Computed values

r²SCAN+rVV10 run on Y2SnSe4 (yttrium tin selenide) [Fd-3m, #227] finished: electron effective mass m* = 0.65 mₑ
r²SCAN+rVV10 run on Cs3BiSe3 [P213] finished: electron effective mass m* = 3.00 mₑ
r²SCAN+rVV10 run on TlLaP2S6 [P21/c, #14] finished: electron effective mass m* = 3.80 mₑ
r²SCAN+rVV10 run on C11H12O5 [P-1, #2] finished: electron effective mass m* = 9.90 mₑ
DFT (r2SCAN) run on Dy2ZnS4 (dysprosium zinc sulfide) [Pnma, #62] finished: electron effective mass m* = 0.67 mₑ
r²SCAN+U run on Mn5O8 (manganese oxide) [R-3m, #166] finished: electron effective mass m* = 1.90 mₑ
DFT (r2SCAN) run on TlPb2InF8 (thallium lead indium fluoride) [P2/m, #10] finished: electron effective mass m* = 0.97 mₑ
DFT (r2SCAN) run on KH2F3 [C2/c, #15] finished: electron effective mass m* = 0.59 mₑ
r²SCAN+U+rVV10 run on C14H30CoN2O16 [P-1, #2] finished: electron effective mass m* = 13.00 mₑ
r²SCAN+rVV10 run on C3H9N9O [P21, #4] finished: electron effective mass m* = 5.40 mₑ
DFT (r2SCAN) run on SmCuOTe [P4/nmm, #129] finished: electron effective mass m* = 0.93 mₑ
DFT (r2SCAN) run on Ba5Re3O15Cl [P63cm] finished: electron effective mass m* = 33.00 mₑ
r²SCAN+rVV10 run on Rb2K3Br5 [C2/m] finished: electron effective mass m* = 0.41 mₑ
DFT (r2SCAN) run on SrLaON [P4/mmm, #123] finished: electron effective mass m* = 0.40 mₑ
r²SCAN+rVV10 run on C7H8O3S [P212121, #19] finished: electron effective mass m* = 6.10 mₑ
r²SCAN+rVV10 run on C35H30BrFN4O4 [P1, #1] finished: electron effective mass m* = 6.10 mₑ
r²SCAN+rVV10 run on K2AgAuS2 (potassium silver gold sulfide) [C2/m, #12] finished: electron effective mass m* = 0.46 mₑ
DFT (r2SCAN) run on Sr6N3Cl2F [P-3m1] finished: electron effective mass m* = 0.54 mₑ
r²SCAN+rVV10 run on ordered GaI0.8Br0.2 [I4, #79] finished: electron effective mass m* = 0.32 mₑ
r²SCAN+rVV10 run on NaAsTe2 [C2] finished: electron effective mass m* = 0.29 mₑ
r²SCAN+rVV10 run on AuSe6Cl2 [P-1, #2] finished: electron effective mass m* = 2.30 mₑ
DFT (r2SCAN) run on Pb4Sn2Ta2O13 (lead tin tantalum oxide) [Imm2, #44] finished: electron effective mass m* = 0.36 mₑ
DFT (r2SCAN) run on RbK2VO4 [I-42m] finished: electron effective mass m* = 2.80 mₑ
r²SCAN+rVV10 run on Cs2NaNdI6 (cesium sodium neodymium iodide) [Fm-3m, #225] finished: electron effective mass m* = 1.30 mₑ
DFT (r2SCAN) run on CsCu5Se3 (cesium copper selenide) [Pmma, #51] finished: electron effective mass m* = 0.41 mₑ
DFT (r2SCAN) run on NaBiSi2O6 [C2/c, #15] finished: electron effective mass m* = 1.00 mₑ
DFT (r2SCAN) run on Cd2(PO4)(OH) [P-1, #2] finished: electron effective mass m* = 0.43 mₑ
DFT (r2SCAN) run on Ba2Cu2Te4O11Br2 [P-1, #2] finished: electron effective mass m* = 5.90 mₑ
r²SCAN+U run on La2ZnCrO6 (lanthanum zinc chromium oxide) [P-1, #2] finished: electron effective mass m* = 5.00 mₑ
r²SCAN+rVV10 run on TbAg3(CN)6·3H2O [P63/mcm, #193] finished: electron effective mass m* = 0.52 mₑ
r²SCAN+rVV10 run on La2Hf2O5Te2 [I4/mmm, #139] finished: electron effective mass m* = 0.55 mₑ
r²SCAN+rVV10 run on PdAl2Cl8 (palladium aluminum chloride) [P21/c, #14] finished: electron effective mass m* = 19.00 mₑ